{"compound": "amorphous InGaZnO4 (cooled at 3 K/ps)", "system": "Zn atom (bonded to 4 O at 1.94 to 2.09 Å), defect-free, quenched sample 7", "method": "LAK on r²SCAN geometries", "remark": "such values missed their lab check; a learned potential made the glass; the sign means little, as η is near 1", "C_Q (e²qQ/h) of ⁶⁷Zn [MHz]": 18.2}